Simulation summary

We ran EAM (force field) on CoAg3Ti4 (space group C222) and found that its VRH shear modulus G is 33.80 GPa, its Young's modulus (Voigt–Reuss–Hill average) is 92.68 GPa, its highest Γ-point phonon frequency of the simulation cell is 277.6 1/cm, its Poisson's ratio (Voigt–Reuss–Hill average) is 0.371, its longitudinal sound speed in the polycrystalline material is 4.837 km/s and its polycrystalline shear wave velocity is 2.190 km/s.

We ran HSE06 on the (10$\bar{1}$0) surface plane of Bi$_{2}$ZnLa$_{6}$ (space group P$\bar{6}$2m, No. 189) (22.4 Å thick) and found that its computed VBM–CBM gap is 0.0 eV.